Computed values

We ran OFR2 on ScAgCuIn (F-43m) and found that its energy of formation is -0.31 eV per atom.
We ran AM05 on RbCaSbCl6 (P312) and found that its energy of formation is -1.62 eV per atom.
When LaNiBi (F-43m) is calculated with PET-OMat-S (machine-learned potential), the energy of formation is -0.67 eV per atom.
When YNiCuSi2 (I-4m2) is calculated with BLYP, the energy of formation is -0.59 eV per atom.
We ran DFT-LDA on ScPd4CuGa2 (P4/mmm) (remark: doubtful: it includes the strain energy of another functional's geometry) and found that its energy of formation is -0.67 eV per atom.
When Mo2CP (P63/mmc) is calculated with DFT (PBEsol), the energy of formation is -0.27 eV per atom.
We ran vdW-DF2 on GaAlP2 (Pmm2) (remark: doubtful: it includes the strain energy of another functional's geometry) and found that its energy of formation is -0.61 eV per atom.
When BaPtO3 (Cmcm) is calculated with r2SCAN+D3(BJ), the energy of formation is -1.65 eV per atom.
We ran DFT-LDA on YTiP2 (R-3m) and found that its energy of formation is -1.43 eV per atom.
When Ba4Co2Ag2CN (I4/mmm) is calculated with r2SCAN meta-GGA, the energy of formation is -0.16 eV per atom.
When Cs2SrMnBr6 (P-3m1) is calculated with r2SCAN meta-GGA, the energy of formation is -2.04 eV per atom.
When HfZr3Cu2 (P4mm) is calculated with AM05, the energy of formation is -0.14 eV per atom.